Computed values

formula  space group  case  functional  unpaired electrons (charge 0)  unpaired electrons (charge -2)  unpaired electrons (charge -3)
FePtSn₂Ta₂  I4̄2d  Ta vacancy (VTa)  r2SCAN with HSE06 band edges  3  3  2